DFT results

Compound; Symmetry; Case; Functional; Drude plasma frequency [eV]
ReSi2; I4/mmm; -; r²SCAN, from the optical spectrum; 6.41
TiNiSb; F-43m; -; r²SCAN, from the optical spectrum; 3.56
PbSnTe₄; P-3m1, no. 164; -; r²SCAN+rVV10, from the optical spectrum; 2.46
PtSn₄; Ccce, no. 68; -; r²SCAN, from the optical spectrum; 3.82
Y2Al; Pnma; -; r²SCAN, from the optical spectrum; 2.32
YBC; Cmcm, no. 63; -; r²SCAN+rVV10, from the optical spectrum; 3.73
YPt₂In; Fm-3m, no. 225; -; r²SCAN, from the optical spectrum; 6.67
KNaSn; P6₃/mmc, no. 194; -; r²SCAN+rVV10, from the optical spectrum; 4.75
Lu₃Ni₂B₂N₃; I4/mmm, no. 139; -; r²SCAN, from the optical spectrum; 3.73
KTh₂Se₆; I4/mmm, no. 139; -; r²SCAN+rVV10, from the optical spectrum; 4.39
Y₂PtAg; Pmc2₁, no. 26; -; r²SCAN, from the optical spectrum; 3.29
MgZnAl2; Cmcm; wavelength: 532, thickness: 10; PBEsol, from the optical spectrum; 6.95